HSE06 predicts that tetragonal LaNbS₄ (space group I4₁/a, tetragonal) (on the lattice of LaVS4) has a calculated direct band gap of 2.148 eV.